r2SCAN meta-GGA gives Mg3IrNi2In3 [P-62m] an E_form of -0.19 eV/atom.